Computed values

cubic ordered Mg₀.₁₂₅Zn₀.₈₇₅Se (F4̄3m), germanium replacing magnesium (Ge(Mg)), alloy with an ordered atomic arrangement | G0W0 from r²SCAN + r²SCAN relaxation energies (remark: the host's gap may be too narrow; not converged with the cell's size; not checked against measurements) | E(2+/+) - E_VBM 1.47 eV | E(+/0) - E_VBM 1.69 eV
LiNbO3-type lithium tantalate, gadolinium replacing tantalum (Gd(Ta)) | HSE (remark: a charge may not be stable; the host's gap is unsure; 4f levels left out) | E(4+/3+) - E_VBM 0.24 eV | E_CBM - E(4+/3+) 5.19 eV
3R-molybdenum disulphide (R3m), calcium replacing molybdenum (Ca(Mo)) | r²SCAN+rVV10 with HSE06 band edges | E(0/-) - E_VBM 0.21 eV | E_CBM - E(0/-) 1.22 eV | E(-/2-) - E_VBM 0.73 eV | E_CBM - E(-/2-) 0.69 eV
wurtzite AlN (P63mc), Be on Al's site next to Be on Al's site, in its lowest form at each charge | r²SCAN (remark: the pair may not be bound; its two charges lie on unlike sites or axes; not checked against measurements) | E(-/2-) - E_VBM 1.37 eV | pressure derivative of the (-1/-2) level position above the valence-band maximum -8 meV/GPa | pressure dependence of the (-1/-2) level depth below E_C, d(E_C − E_T)/dP 50 meV/GPa